Calculated properties

We ran HSE06 on MgCd₃S₃Se in Fmm2, No. 42 and found that its energy relative to the Pmmm order is -3.049 meV/atom.